r²SCAN run on Sr-Pd-Zn compound SrPd₃Zn₂ [P6/mmm] finished: elastic stiffness constant C11 = 159 GPa, elastic stiffness constant C12 = 60.5 GPa, elastic stiffness constant C13 = 77.1 GPa, elastic stiffness constant C33 = 199 GPa, elastic stiffness constant C44 = 47.0 GPa
HSE run on Ba₄S₁₁Sb₂Si [Cmc2₁] finished: calculated smallest direct band-gap energy Eg,dir = 2.48 eV, calculated band gap including spin-orbit coupling = 2.45 eV, calculated smallest same-k valence-to-conduction gap with SOC = 2.47 eV
r2SCAN+rVV10 run on KPbInCl4 [I4mm] finished: energy above the hull (EAH) = 135 meV/atom, E_coh = 3.16 eV per atom, D_calc = 3.44 g/cm^3, ΔEf with SOC = -1.412 eV per atom
r²SCAN run on Ba₂SrGa₂Si₂ (barium strontium gallium silicide) [Immm] finished: plasma frequency ωp = 2.27 eV, vF,rms = 4.53 ×10⁵ m/s, bulk resistivity × electron mean free path = 44.1 ×10⁻¹⁶ Ω m², minimum plasma energy ħω_p = 0.70 eV, maximum plasma frequency = 3.20 eV, ρ × λ (best axis) = 23.0 ×10⁻¹⁶ Ω m²
r²SCAN run on GdRu₄B₄ (gadolinium ruthenium boride) [I4₁/acd] finished: Gd 5d PDOS at EF (states/eV/Gd atom) = 0.51, Gd 4f PDOS at EF (states/eV/Gd atom) = 0.056, Ru 4d PDOS at EF (states/eV/Ru atom) = 1.22, B 2p PDOS at EF (states/eV/B atom) = 0.21
r²SCAN run on Ge₃Sc₈SeTe₄ [R-3m] finished: mean atomic volume = 23.2 Å³ per atom
HSE run on Sr5MnFe4O10 [Cmmm] finished: calculated bandgap energy = 0.00 eV
r²SCAN run on La-Sc-Zr compound LaSc₂Zr [R3m] finished: ρ × λ (worst axis) = 33.1 ×10⁻¹⁶ Ω m², transport spin polarisation = 6 %
r²SCAN run on CaCuScSe₃ (calcium copper scandium selenide) [Cmcm] finished: me* (DOS) = 1.0 m_0, NC (300 K) = 2.5e+19 per cm³, gap to the next-higher conduction band = 0.11 eV, valence-band hole effective mass = 0.77 m_0, hole DOS effective mass = 1.2 m_0, effective density of states in the valence band at 300 K = 3.1e+19 per cm³
r²SCAN run on VNi8 [I4/mmm] finished: distance between nearest nickel atoms = 2.45 Å, NN V–Ni separation = 2.46 Å
r²SCAN run on Mg-Pd-Pt compound Mg₄Pd₃Pt [R-3m] finished: number of 4d electrons per palladium atom in filled states = 9.7, barycentre of the filled part of the Pd 4d band referenced to the Fermi energy = -3.24 eV, number of 5d electrons per platinum atom in filled states = 9.4, barycentre of the filled part of the Pt 5d band referenced to the Fermi energy = -3.38 eV
HSE run on BaAl4O7 [C2/c] finished: calculated bandgap energy = 5.42 eV